Rh-site Ni in Nb₂IrRh [#123] (12.5% Ni) was studied in DFT (r2SCAN), where its lattice constant a equals 4.027 Å, its lattice constant c equals 3.860 Å, its mean distance from the doped site to its 12 nearest neighbours equals 2.785 Å and its change in volume per atom equals -0.585 %.